Calculations on chalcopyrite MgSiAs2 (space group I-42d) with r2SCAN yield a lowest optical phonon at the zone centre (negative if imaginary) of 85.86 cm⁻¹, a mean electronic relative permittivity of 8.695 and a long-wavelength refractive index (mean over directions) of 2.949.